Crystal  Space group  System  Method  Remark  Mean electron mass [electron masses]
ordered Al0.5In0.5VO4  C2/m, No. 12  -  r²SCAN  doubtful  4.85
In6TaVO8  Pmm2  -  PBEsol  -  0.66
WMoS3Se  P2/m  -  HSE06+D3  doubtful  0.57
CsClF2  Pnnm, No. 58  -  r2SCAN+D3(BJ)-ATM  doubtful: it relaxed to a cell whose proportions differ from the given one's by over 8%  3.40
CsBr2F  P4/mmm, No. 123  -  r2SCAN+rVV10  -  0.40
Mg2GeO4  R-3  -  r²SCAN  -  0.41
AuGaBrI3  P1, No. 1  nanosheet, 1 ML  TASK  -  1.60
ScInCr2O8  P-3m1, No. 164  -  vdW-DF-cx  doubtful  1.30
CuInSTe  Cc, No. 9  -  r2SCAN+rVV10  -  0.07
Ag2AlBO4  I-4, No. 82  -  PBEsol  -  0.37
BaAl4O7  P63/m, No. 176  -  PBEsol  -  0.43
ScAsO3  R3m, No. 160  -  SOGGA11  -  2.32
GeAsSe  C2/m, No. 12  -  optB86b-vdW  -  0.13
AlIn2Se3  P1, No. 1  nanosheet, N = 2 layers  rev-vdW-DF2  -  0.17
FrInO2  I-42d  -  vdW-DF-cx  -  0.26
ZrW2O8  P-3m1  -  r2SCAN+D3(BJ)  doubtful: it relaxed to a cell whose proportions differ from the given one's by over 8%  0.81
ZrSn2PtSe8  C2, No. 5  nanosheet, 1 ML  r²SCAN  -  0.53
HfTeSe4  C2/m, No. 12  nanosheet, N = 3 layers  rVV10  -  0.12
In4Al2P2SbAs3  Pm, No. 6  -  r²SCAN  -  0.06
BaPdO3  P63mc, No. 186  -  TPSS  -  1.53
CsVCl6  C2/m, No. 12  -  HSE03  doubtful  2.93
SnSe  P21/m  sheet, 1 layer  r²SCAN  doubtful: the cells may differ in a second way, such as a distortion that only some of them made, so their differences needn't come from the stated change  0.12
Sr4MgZnAs4  Cm  -  r²SCAN  -  0.17
MgHg3STe3  Pm  -  HSE06  -  0.06